DFT results

- SrNi₄P₂ (Cmmm, No. 65), (110) surface, thickness t = 14.9 Å: PET-OMat-S (machine-learned potential) E_surf 1.17 J/m^2
- CoPd₂ (C2/m, No. 12), (100) surface, thickness t = 9.7 Å: r2SCAN meta-GGA E_surf 1.83 J/m^2
- NaGdSe₂ (R3̄m, No. 166), (112̄0) surface, thickness t = 6.2 Å: MACE-MPA-0 (machine-learned potential) E_surf 0.77 J/m^2
- TaSn₂ (I4/mcm, No. 140), (101) surface, thickness t = 10.8 Å: MS-PBEl (remark: doubtful: it includes the strain energy of another functional's geometry) E_surf 1.17 J/m^2
- Pd₈Zn₂As (Immm, No. 71), (001) surface, thickness t = 6.6 Å: r2SCAN meta-GGA E_surf 1.43 J/m^2
- TiBi₂ (Fddd, No. 70), (100) surface, thickness t = 4.3 Å: DFT (PBEsol) E_surf 0.89 J/m^2
- Ti5Ru4Ga (P4/mmm), (110) surface, 8.7 Å film: r²SCAN+SOC E_surf 2.39 J/m^2
- SnBiSe₃ (P2₁/m, No. 11), (010) surface, thickness t = 4.0 Å: r²SCAN+D3(BJ)+SOC (remark: doubtful: it includes the strain energy of another functional's geometry) E_surf 0.35 J/m^2
- AuAg4In (P3m1), (11-20) surface, 5.9 Å film: DFT (PBEsol) E_surf 0.92 J/m^2
- PtHg (P4/mmm), (110) surface, 12.6 Å film: r2SCAN meta-GGA E_surf 0.95 J/m^2
- rhombohedral barium bismuth oxide, (101̄0) surface, thickness t = 5.3 Å: r2SCAN meta-GGA E_surf 0.87 J/m^2
- BaGaAl (P4/nmm, No. 129), (100) surface, thickness t = 11.1 Å: DFT (PBEsol) E_surf 0.78 J/m^2
- SrTa₂O₆ (strontium metatantalate) (P3̄1m, No. 162), (112̄0) surface, thickness t = 10.6 Å: DFT-LDA (remark: doubtful: it includes the strain energy of another functional's geometry) E_surf 1.07 J/m^2
- Nb₄Mo (I4/m, No. 87), (110) surface, thickness t = 20.6 Å: HSE06 hybrid DFT (remark: doubtful: it includes the strain energy of another functional's geometry) E_surf 2.52 J/m^2
- Zr₂Ni₂GaSb (I4̄2d, No. 122), (110) surface, thickness t = 4.2 Å: HSE06 hybrid DFT (remark: doubtful: it includes the strain energy of another functional's geometry) E_surf 1.88 J/m^2
- Cs₅CuSb₂ (R3̄m, No. 166), (112̄0) surface, thickness t = 6.3 Å: DFT (PBEsol) E_surf 0.16 J/m^2